- Co3Ge2SiTi3 [P-6, no. 174]: PBEsol enthalpy of formation -0.73 eV atom⁻¹
- α-germanium nitride, +1% biaxial strain parallel to (0001): HSE06@PBE calculated lowest direct band-gap energy E_dir 3.521 eV